1. O6 Si1 V2 (space group C2/m): r2SCAN+U ΔEf -2.6 eV per atom
2. Co6 Sb5 Sc2 Sn2 V5 (space group I-4m2): r²SCAN ΔEf -0.3 eV per atom
3. Au3 Ni4 Pd5 (space group P4/mmm): r²SCAN ΔEf 0.0 eV per atom
4. La2 Rh1 Se6 Zn1 (space group P21/c): r2SCAN+rVV10 ΔEf -1.4 eV per atom